First-principles data

## monoclinic CuAgGeS2Te (space group Cm, No. 8), (010) in-plane biaxial strain of +1.5%
r²SCAN results
E_strain: 3.537 meV per atom
average in-plane stress (tensile positive): 1.626 GPa